1. CoPtCu2 in I-4m2: EAM (force field) elastic tensor component C$_{44}$ 90.70 GPa, Voigt-Reuss-Hill Poisson ratio ν$_{VRH}$ 0.357, polycrystalline longitudinal sound velocity 4.268 km s⁻¹, aggregate shear-wave velocity V$_{S}$ 2.014 km s⁻¹, Debye characteristic temperature from elastic data 295.9 K
2. AuSn3Sb in P21/c, (100) surface, 9.6 Å film: r2SCAN E$_{vac}$ − E$_{F}$ 4.35 eV